Calculated properties

Al₃CuPt₂Zr₃ (space group P6̄2m, hexagonal) | r2SCAN | formation energy -0.89 eV/atom
Al₅IrNiSr (space group Imm2, orthorhombic) | r2SCAN | width of hyperbolic range 0.00 eV | mean interband ε2 from 800 to 2500 nm 35
InRh₂Te (space group P2₁/c, monoclinic) | r2SCAN | volume 18.9 Å³/atom
YAu2In2 (space group Pmmn) | r2SCAN | formation energy -0.63 eV/atom